First-principles data

- Zr2PdAl2 in P4/mbm, (100) face, t_film = 9.7 Å: r²SCAN E_surf 2.0 J/m²
- Cs2Pt2NiSe4 in Fmmm, (110) surface, 8.5 Å film: PBEsol electron work function 4.1 eV
- NpS (neptunium monosulfide) in Fm-3m, neutral sulfur interstitial (S_{i}), 32-atom supercell: r²SCAN average DOS within approximately ±0.4 eV of the Fermi level 0.591 states/eV per atom, spin polarization P close to the Fermi level 24.61 %, total spin moment per cell 67.58 Bohr magnetons, largest on-site spin moment 3.683 Bohr magnetons
- MgIr4, slab model of the (110) surface, t_film ≈ 13 Å, surface ∥ parent {210}_cubic, outermost Ir → Pt: PBEsol average nearest-neighbor distance ⟨dNN⟩ 2.627 angstrom, z_max − z_min of the atomic positions 11.70 angstrom, nearest-neighbour separation between a substitutional atom and the host film 2.571 angstrom